Calculated properties

Compound; Space group; Method; K0 [GPa]
SrZrSe3; Pnma; DFT (r2SCAN); 49
BiScO3; R3c; r²SCAN+rVV10; 101
Cu2MoO5; C2/m; DFT (r2SCAN); 64
Ba6Sb3O; Cmc21; r²SCAN+rVV10; 25
CuNiV4O12; C2; r²SCAN+U; 72
CePa2O7; Immm; r²SCAN+rVV10; 250
Zr10Pb3Sn3; P-62m; DFT (r2SCAN); 108
Na3SbO4; P2/c; r²SCAN+rVV10; 82